DFT results

formula	space group	system	theory	remark	formation enthalpy [eV]
Ba$_{5}$Ge$_{3}$ (barium germanide)	#130	neutral interstitial germanium, 32-site supercell, μ_Ba at the Ba-rich limit	SCAN	doubtful: it includes the strain energy of another functional's geometry	1.86
ordered Sc$_{0.25}$In$_{0.25}$Al$_{0.5}$N	#10	neutral nitrogen vacancy defect (next to 3 Al, 1 In and 2 Sc), 32-atom host supercell, chemical potentials taken from the elemental phases	MS2	doubtful: it includes the strain energy of another functional's geometry	3.72
ordered In$_{0.5}$Ga$_{0.5}$AlO$_{3}$	#146	neutral gallium vacancy defect, 40-atom host supercell, chemical potentials taken from the elemental phases	GGA-PBE	-	7.93
GeBi$_{2}$Sb$_{2}$Te$_{7}$	#156	neutral antimony vacancy defect (site 1 of 2), 36-atom host supercell, chemical potentials taken from the elemental phases	LDA	doubtful: it includes the strain energy of another functional's geometry	2.41
NbMo$_{2}$ intermetallic	#164	neutral molybdenum-on-niobium antisite, 27-site supercell, μ_Mo at the Mo-rich limit	r²SCAN	-	-0.14
ordered Si$_{0.5}$Ge$_{0.5}$	#119	neutral silicon-on-germanium antisite (next to 2 Ge and 2 Si), Ge-rich chemical potentials, 30 atoms per supercell, biaxial ε$_{∥}$ = -0.8% in (001)	PET-OMat-S (machine-learned potential)	-	-0.09
GeSiCSn	#156	neutral interstitial silicon, 32-atom host supercell, chemical potentials taken from the elemental phases	GGA-PBEsol	doubtful	3.23
ordered GaAs$_{0.25}$Sb$_{0.75}$	#38	neutral arsenic-on-antimony antisite (site 2 of 2), 32-atom host supercell, chemical potentials taken from the elemental phases	PBE+D3(BJ)	doubtful: it includes the strain energy of another functional's geometry	-0.17
ordered GeS$_{0.5}$Te$_{0.5}$	#6	neutral germanium-on-sulfur antisite, 32-atom host supercell, chemical potentials taken from the elemental phases	PET-OMat-S (machine-learned potential)	-	1.25
ordered Cd$_{0.5}$Zn$_{0.5}$SiO$_{3}$	#146	neutral interstitial silicon, 40-atom host supercell, chemical potentials taken from the elemental phases	GGA-PBEsol	-	5.90
ScAlN2	P3m1	neutral Al interstitial, 36-atom cell, from the pure elements	PET-OMat-S (machine-learned potential)	-	4.53
PbGe$_{2}$SeTe$_{2}$	#156	neutral tellurium vacancy defect (6-fold site), 24-atom host supercell, chemical potentials taken from the elemental phases	r²SCAN	-	2.13
CoSb$_{3}$ (cobalt antimonide)	#204	neutral antimony-on-cobalt antisite, 32-site supercell, μ_Sb at the Sb-rich limit	GGA-PBEsol	doubtful	3.40
orthorhombic OsB$_{2}$	-	neutral osmium vacancy defect, 24-site supercell, μ_Os at the Os-rich limit	GGA-PBEsol	-	3.33
TaSnS$_{4}$ (tantalum tin sulfide)	#164	neutral tin-on-sulfur antisite (next to 3 Ta), 24-atom host supercell, chemical potentials taken from the elemental phases	LDA	doubtful: it includes the strain energy of another functional's geometry	2.52
ZrCoBi	F-43m	neutral Bi-on-Co antisite, 24-atom cell, from the pure elements	MACE-MPA-0+D3(BJ) (machine-learned potential)	-	6.11